Compound  System  Theory  Remark  Distance from the Cu atom to its nearest neighbour, O (charge -1) [Å]  Displacement of the Cu atom from the lattice site (charge -1) [Å]  Distance from the Cu atom to its nearest neighbour, O (charge -2) [Å]  Displacement of the Cu atom from the lattice site (charge -2) [Å]
yttrium aluminum garnet (Y3Al5O12)  Cu atom occupying an Y lattice site  r2SCAN  this charge state isn't settled  1.94  0.78  2.08  0.54